First-principles data

amorphous InGaZnO4 of low density (4.75 g/cm³), In atom (neighbours O at 2.03, 2.04, 2.11 and 2.12 Å; nearest metal Ga at 3.39 Å; 3.14 Å from the defect) at interstitial H (charge 0; as H on metal; nearest metals Zn at 1.8 Å, Zn at 1.8 Å, In at 2.7 Å, Ga at 2.9 Å and In at 3.1 Å) by r²SCAN (remark: a learned potential made the glass; the structure isn't a minimum in HSE06; this form is never the stable one in HSE06) -> s-projected atomic spin population (PAW sphere) -0.002 electrons, p-orbital spin population in the atom's PAW sphere -0.003 electrons, spin-up minus spin-down d occupation in the atom's PAW sphere 0.001 electrons
amorphous SiO2 with 4.1 OH per nm², reaction O-SiH2I* + H2O → O-SiH2(OH)* + HI (co-reactant's ligand exchange; following O-H* + SiH2I2 → O-SiH2I* + HI; the grafted Si is bonded to one O of the surface), 1.45 nm² cell by HSE06-D3(BJ)//r2SCAN+rVV10 (remark: r2SCAN+rVV10 missed its lab check on barriers; one patch of a glass that a learned potential made) -> activation energy from the adsorbed state 0.68 eV, transition-state energy relative to the separated reactants 0.19 eV, energy barrier of the reverse surface reaction, from adsorbed products 0.78 eV